CH3I adsorbed on Sc/Si-terminated ScSi(010) (axes c < a < b) | rev-vdW-DF2 | minimum adsorbate–surface I–Sc distance 3.07 angstrom | C-H bond length of the adsorbed species 1.09 angstrom | C-I bond length of the adsorbed species 2.26 angstrom